Simulation summary

An O atom (neighbours Ga at 1.88 Å (which has 4 O), Zn at 2.00 Å (3 O), Zn at 2.10 Å (4 O), In at 2.18 Å (5 O); 2.97 Å from the defect) at an O vacancy (charge +2; the missing O was bonded to 1 In, 1 Ga and 2 Zn; nearest metals Zn at 2.2 Å, In at 2.5 Å, Ga at 2.7 Å, Zn at 3.0 Å and In at 3.5 Å) in a-InGaZnO4 obtained at a quenching rate of 3 K ps⁻¹ was studied in r2SCAN ΔSCF (remark: not checked against measurements; a learned potential made the glass; includes a lasting rearrangement of the glass; without the cell's charged background, about 0.2 eV higher per unit of positive charge), where its O 1s binding energy relative to the average for oxygen in the defect-free film equals 0.83 eV.